scalar-relativistic r2SCAN run on zirconium–thallium neutral-atom pair in isolation, lowest electronic state found, classical scattering, repulsive part of the potential, Zr projectile on a stationary Tl target, lab-frame energy (remark: not checked against measurements) finished: −(1/N)(dE/dx)_n at E = 145 eV = 347 eV Å², −(1/N)(dE/dx)_n at E = 434 eV = 661 eV Å², −(1/N)(dE/dx)_n at E = 1446 eV = 1270 eV Å², −(1/N)(dE/dx)_n at E = 4339 eV = 2100 eV Å²
r2SCAN+rVV10//rev-vdW-DF2 run on Cl atom transfer from adsorbed Ta(CH3)3Cl to the Si-terminated TaSi2(10-12) surface, leaving Ta(CH3)3* (remark: the same calculation in rev-vdW-DF2 missed its lab check) finished: activation energy (E_a) relative to the adsorbed reactant state = 0.35 eV
r2SCAN-D4/SMD//B3LYP-D4 run on splitting of the silicon model compound SiH(SiH3)2-SiH3 at the Si-Si bond by the NH2O⁻ anion in water, extra explicit waters: 3, etchant: 1 M, mechanism: associative (remark: this method missed its lab check; no saddle was found, so a constrained structure stands in for it) finished: Gibbs free energy of TS2 (Si–Si bond cleavage) relative to the separated reactants at 25 °C = 69.1 kJ mol⁻¹
r2SCAN+rVV10 run on one W atom on free-standing monolayer 1H-MoS2 with O in place of both S atoms of one column (remark: this method missed its lab check) finished: transition-state energy for penetration relative to the free atom = -1.04 eV, energy relative to bulk W at the transition state for passing through = 7.32 eV, ΔE_TS for passing through the sheet (ref. adatom on pristine sheet) = 0.89 eV
rev-vdW-DF2//r2SCAN+rVV10 run on Cu2O(100) with 5.6 bridging OH/nm² (model of native copper oxide), reaction [C6H6N]* + Hf(NMe2)4 → NMe2* + [C6H6N]Hf(NMe2)3 (Hf(NMe2)4 = tetrakis(dimethylamido)hafnium) at a full inhibitor layer of aniline (bound by aniline + OH* → C6H6N* + H2O; 4.2 per nm²), less one molecule per cell,, slab cell with a surface area of 1.43 nm² (remark: not checked against measurements; a higher saddle may lie on the way; an unconfirmed saddle) finished: E_TS relative to the separated reactants = 1.81 eV, activation barrier relative to the adsorbed state = 2.58 eV
r²SCAN run on P21/c monoclinic phase of Hf0.5Zr0.5O2 with Ge dopants occupying 6.25% of cation sites, epitaxial constraint: polar phase (001), biaxial strain 0%, orientation of lowest energy for this phase, 1 SQS, Hf15Zr15Ge2O64 (remark: not checked against measurements) finished: tr(ε^S)/3 (static, relative) = 19.5, out-of-plane static permittivity at fixed strain, long axis along the film normal and twofold axis in plane = 16.5, direction-averaged optical permittivity = 4.71, ε_min^S (static, smallest principal value) = 16.5, intermediate principal value of the clamped static dielectric tensor = 20.9, highest principal component of the static clamped-strain permittivity = 21.2
ωB97X-D3(BJ) run on gaseous V(OMe)4, name: tetramethoxovanadium finished: energy of zero-point vibrations = 4.575 eV
ωB97M-V//ωB97X-D3(BJ) run on gas-phase dissociation CoCp2 → CoCp + Cp (remark: not checked against measurements; a ground state's spin is unsure) finished: BDE(0 K) = 3.51 eV
ωB97M-V/SMD//B3LYP-D4 with 12 explicit outer waters and a learned potential's vibrations run on the aqueous conversion of [Pd(C2H7NO)(H2O)2]²⁺ (square planar, singlet, ligand bound by 1 alcohol OH and 1 amine N, protonated at coordinated alcohol O) to [Pd(C2H7NO)(H2O)3]²⁺ (square planar, singlet, ligand bound by 1 amine N, protonated at alcohol O), balanced by liquid water; ligand, in any protonation state: ethanolamine (remark: not checked against measurements; unsure by about 10 kJ/mol) finished: ΔG° at 25 °C = 3.0 kJ mol⁻¹
rev-vdW-DF2 with HSE06 band edges run on monoclinic ordered In0.125Al0.875N (space group No. 8), boron dopant on an aluminum site, ordered alloy, 4-fold N-coordinated 4b site, mean host bond length 1.89 Å, pure-element chemical potentials (remark: not checked against measurements) finished: defect formation energy E^f for a mid-gap Fermi level = 2.12 eV, most stable charge state with the Fermi level at midgap = 0.00 e
scalar-relativistic MP2 run on an isolated pair of neutral Na and Re atoms, lowest electronic state found, head-on collision, by centre-of-mass energy (remark: not checked against measurements; lacks spin-orbit coupling, which matters here; less sure, as one determinant describes the pair poorly) finished: closest-approach distance at 1 eV = 2.341 Å
ωB97X-D3(BJ) run on gaseous PtOCl⁻, triplet, anion of: chlorooxoplatinum finished: energy of zero-point vibrations = 0.091 eV
optB88-vdW//r2SCAN+rVV10 run on bare Co(0001), reaction Hf(NMe2)4 → C8H23HfN4* + H* (by C-H scission; Hf(NMe2)4 = tetrakis(dimethylamido)hafnium) at a full inhibitor layer of acetic acid (bound by AcOH → C2H3O2* + ½ H2; 6.8 per nm²), less one molecule per cell,, 1.47 nm² cell (remark: not checked against measurements; a product has no bond to the surface, and might desorb) finished: ΔE, separated reactants → adsorbed products = -0.09 eV
r2SCAN on r2SCAN+rVV10 geometries run on dehydrated amorphous SiO2 with strained, exposed Si sites and 1.4 free OH/nm², surface O atom (bonded to Si, and to Si of the adsorbate; 0.1 Å below the adsorbate-free surface's top heavy atom) beside the adsorbed product of the step O-H* + SiMe3(NMe2) → O-SiMe3* + HNMe2, adsorbed at an areal density of 0.69/nm² (remark: one small patch, and a learned potential made the glass; the surface is metastable, as it has a lower form; the product may have lower forms) finished: ground-state partial charge on O from Bader analysis = -1.64 e, O Bader charge (core-hole state, incl. hole charge) = -0.91 e
scalar-relativistic CCSD(T) run on fluorine–bismuth neutral-atom pair in isolation, lowest electronic state found, head-on collision, vs. center-of-mass energy (remark: not checked against measurements) finished: closest-approach distance at 300 eV = 0.751 Å, closest-approach distance at 1000 eV = 0.527 Å, closest-approach distance at 3000 eV = 0.3575 Å
rev-vdW-DF2//r2SCAN+rVV10 run on CoCl2(10-14), reaction Co* + en(g) → Co(en)* (en = ethylenediamine) at a top Co atom (originally bonded to 5 Cl), A = 1.49 nm² per surface cell (remark: not checked against measurements) finished: ligand uptake energy (negative = exothermic) = -1.75 eV